Simulation summary

We ran RPBE ΔSCF on r2SCAN+rVV10 geometries on a surface Cu atom (bonded to H and 9 Cu, and to Si of the adsorbate; 0.1 Å above the adsorbate-free surface's top heavy atom) beside the adsorbed product of the step SiH2Cl* → SiH2* + Cl* (earlier: SiH2Cl2 dissociates at its bond to Cl) on bare Cu(111) (coverage 1.14 per nm²) (remark: its lab check passed, but had no case like this; the product may have lower forms) and found that its Cu 2p3/2 binding energy (referenced to the Fermi level, calibrated to one measured line) is 933.03 eV and its copper 2p3/2 core-electron binding energy shift (ΔCEBE) from the same level in the substrate is 0.22 eV.